| Compound | Space group | Case | Method | Result |
|---|---|---|---|---|
| Mo3Cr | P4/nmm | double counting: fixed, bands: r2scan, kelvin: 600 | r2SCAN+DMFT at 600 K with a fixed double counting, paramagnetic | paramagnet's gap by DMFT 0.0 eV; mass enhancement by DMFT 1.18; electronic heat capacity coefficient γ by DMFT, per formula unit 5.8 mJ/(mol K²); paramagnet's largest lasting local moment along one axis by DMFT 0.19 μB; largest instantaneous local moment along one axis by DMFT 1.98 μB |
| Nb4MnTe4 | P4/m | double counting: fixed, bands: r2scan, kelvin: 600 | r2SCAN+DMFT at 600 K with a fixed double counting, paramagnetic | paramagnet's gap by DMFT 0.0 eV; mass enhancement by DMFT 1.38; electronic heat capacity coefficient γ by DMFT, per formula unit 22.0 mJ/(mol K²); paramagnet's largest lasting local moment along one axis by DMFT 0.68 μB; largest instantaneous local moment along one axis by DMFT 2.05 μB |
| Ti2MgTe4 | Fd-3m | double counting: fixed, bands: pbesol, kelvin: 600 | PBEsol+DMFT at 600 K with a fixed double counting, paramagnetic | paramagnet's gap by DMFT 0.0 eV; mass enhancement by DMFT 2.74; electronic heat capacity coefficient γ by DMFT, per formula unit 87.6 mJ/(mol K²); paramagnet's largest lasting local moment along one axis by DMFT 0.94 μB; largest instantaneous local moment along one axis by DMFT 1.64 μB |
| gamma′-Ni3Ti | - | - | PBEsol+DMFT at 600 K with a fixed double counting, paramagnetic | paramagnet's gap by DMFT 0.0 eV; mass enhancement by DMFT 1.18; electronic heat capacity coefficient γ by DMFT, per formula unit 3.5 mJ/(mol K²); largest instantaneous local moment along one axis by DMFT 1.61 μB; paramagnet's largest lasting local moment along one axis by DMFT 0.09 μB |
| Cr3Co7Ga6 | P4/mmm | - | PBEsol+DMFT at 600 K with a fixed double counting, paramagnetic | paramagnet's gap by DMFT 0.0 eV; mass enhancement by DMFT 1.70; electronic heat capacity coefficient γ by DMFT, per formula unit 58.1 mJ/(mol K²); instantaneous local moment by DMFT 2.18 μB; lasting local moment by DMFT 0.70 μB |
| V2Nb3Te4 | C2/m | double counting: fixed, bands: pbesol, kelvin: 600 | PBEsol+DMFT at 600 K with a fixed double counting, paramagnetic | paramagnet's gap by DMFT 0.0 eV; mass enhancement by DMFT 3.05; electronic heat capacity coefficient γ by DMFT, per formula unit 54.4 mJ/(mol K²); paramagnet's largest lasting local moment along one axis by DMFT 1.32 μB; largest instantaneous local moment along one axis by DMFT 2.22 μB |
| Pd5CoLa3Sr3As6 | P31m | double counting: fixed, bands: r2scan, kelvin: 600 | r2SCAN+DMFT at 600 K with a fixed double counting, paramagnetic | paramagnet's gap by DMFT 0.0 eV; paramagnet's largest lasting local moment along one axis by DMFT 1.42 μB; largest instantaneous local moment along one axis by DMFT 1.68 μB |
| VTi2In2S6 | P-31m | double counting: fixed, bands: pbesol, kelvin: 600 | PBEsol+DMFT at 600 K with a fixed double counting, paramagnetic | paramagnet's gap by DMFT 0.0 eV; paramagnet's largest lasting local moment along one axis by DMFT 2.35 μB; largest instantaneous local moment along one axis by DMFT 2.69 μB |